DFT results

Sn4S5Se2Te (Cm), +0.75% biaxial strain in the (001) plane by PBEsol → average DOS within approximately ±0.4 eV of the Fermi level 0.125 states/eV per atom, E(ε) − E(0) 0.702 meV per atom, direction-averaged in-plane stress σ<sub>ip</sub> (positive for tension) 0.643 GPa
Cr1 Ge2 Mo1 Te6, 2D slab, uniaxial ΔL/L<sub>0</sub> = +2% along the in-plane direction orthogonal to a shortest lattice vector by PW91 → E<sub>vac</sub> − E<sub>CBM</sub> 4.79 eV
MnCoAs4 (P2/m), -1% biaxial strain in the (001) plane by SevenNet-0 (machine-learned potential) → mean atomic volume 15.6 Å³ per atom
In4PAs3 (R3m), at 2 GPa by PET-OMAD-S (machine-learned potential) → mean atomic volume 26.6 Å³ per atom
SnGeO4 (Cmmm), +0.75% biaxial strain in the (001) plane by PBEsol → E(ε) − E(0) 1.038 meV per atom, direction-averaged in-plane stress σ<sub>ip</sub> (positive for tension) 2.398 GPa
Mo1 Ni1 Pt1 (Imm2, No. 44), ε_[001] = -1%, uniaxial by PBEsol → maximum first-shell Pt–neighbour separation r<sub>max</sub> 2.696 Å, average Poisson strain 0.321 %
Al1 Ga1 P2 (P3m1, No. 156) by r²SCAN+SOC → E<sub>f</sub> -0.63 eV atom⁻¹
Al1 La1 O3 (Imma, No. 74), -2% equibiaxial strain in (001) by PBEsol → average electron effective mass 0.62 m₀
Hf1 O4 Zr1 (P-4m2, No. 115) by GW (G₀W₀@LDA) → calculated smallest direct gap 6.245 eV
Ge3 O8 Si1 (C2/m, No. 12) by PBEsol → mean atomic volume 9.0 Å³ per atom
vacancy-ordered double perovskite Cs2PbCl6 (Fm-3m), +0.75% uniaxial strain along [111] by PBE+D3(BJ) → calculated smallest direct gap 1.434 eV
Ni1 Pd2 Pt1 Si4 (Pm, No. 6) by PBEsol → E<sub>f</sub> -0.63 eV atom⁻¹
Cd1 Hg3 S3 Te1 (P3m1, No. 156) by LDA (VWN) → calculated band gap E<sub>g</sub> 0.00 eV
Ga7AlP3As5 (Cm), -1.6% biaxial strain in the (001) plane by PBE0@PBE → calculated smallest direct gap 2.437 eV
CdTiBi2 (R3m) by PET-OMAD-S (machine-learned potential) (remark: without LO-TO splitting) → maximum zone-center phonon frequency (no LO-TO splitting) 183 cm⁻¹
Mo1 S4 W1 (P-6m2, No. 187) by LDA (remark: doubtful: it includes the strain energy of another functional's geometry) → E<sub>f</sub> -1.11 eV atom⁻¹